Calculated properties

compound  case  method  remark  enthalpy of mixing from the two-dimensional end members InSbTe3 and GaSbTe3 of the same structure type [meV atom⁻¹]
In2GaSb3Te9  two-dimensional crystal  LDA  doubtful: the cell and its end members may not have kept one structure  0.908